antimony-doped 2H-MoTe$_2$ (P63/mmc) at a doping level of 5.4×10²⁰ atoms/cm³ (2.08% Te-site substitution), bulk layered crystal, periodic array of neutral dopants, at the undoped r2SCAN+rVV10 lattice, no spin-orbit coupling / r2SCAN on r2SCAN+rVV10 geometries (remark: not checked against measurements) / separation of the K conduction valley above the conduction band edge in the pristine host: 0.139 eV / change on doping in the energy of the conduction valley at K relative to the band edge: -0.001 eV / E$_{VBM}$ − E$_v$(K) in the undoped host: 0.071 eV / Δ(E$_{VBM}$ − E_K) of the valence valley at K on doping: 0.008 eV
germanium-doped 2H-MoS$_2$ (P63/mmc) at a doping level of 7.7×10²⁰ atoms/cm³ (2.08% S-site substitution), bulk layered crystal, periodic array of neutral dopants, at the undoped r2SCAN+rVV10 lattice, no spin-orbit coupling / LAK on r2SCAN+rVV10 geometries (remark: not checked against measurements) / separation of the K conduction valley above the conduction band edge in the pristine host: 0.040 eV / change on doping in the energy of the conduction valley at K relative to the band edge: 0.041 eV